optB88-vdW//rev-vdW-DF2 predicts that Ir(CH₂CHCH₂)₃ adsorbate on IrSi(011) with Si termination, indexed with axes b < a < c (remark: the same calculation in rev-vdW-DF2 missed its lab check) has an adsorption energy ΔE_ads (exothermic negative) of -2.40 eV and a formation energy referenced to solid Ir and gas-phase CH₄ and H₂ of 8.29 eV.

transition-state theory on r2SCAN+rVV10 predicts that MoCl5 adsorbed on a full inhibitor layer of acetic acid (bound by AcOH → C2H3O2* + ½ H2; 7.2 per nm²), less one molecule per cell, on pristine Pt(111) (lateral cell area: 1.67 nm²) (remark: not checked against measurements; each molecule is taken to wait as the bound ion; the adsorbed precursor is ionized, so this holds only at about one per cell; with estimated vibrations) has an Arrhenius E_des for intact molecular desorption at 400 °C of 1.49 eV, a log10(A_des / s⁻¹) for molecular desorption at 400 °C of 16.8, a log10 of the first-order rate constant for molecular desorption in s⁻¹ at 250 °C of 2.4, a log10 of the first-order rate constant for molecular desorption in s⁻¹ at 400 °C of 5.7 and a log10 of the first-order rate constant for molecular desorption in s⁻¹ at 550 °C of 7.7.

r²SCAN predicts that Ru migration by the vacancy mechanism in W2C in P-31m (on W's site, paired with a vacancy of W) has a Bader charge on Ru in the most stable configuration of 0.07 e, a magnetic moment of Ru in the lowest-energy state of 0.0 μ_B, a ground-state relaxation volume of -5.2 Å³ and a d_min(Ru-C) in the lowest-energy configuration of 2.05 Å.

CCSD(T)//PBE0-D3(BJ) gives the gas-phase reaction PCl2(OEt) → PCl2 + OEt (remark: not checked against measurements) a BDE_298 of 369.5 kJ/mol.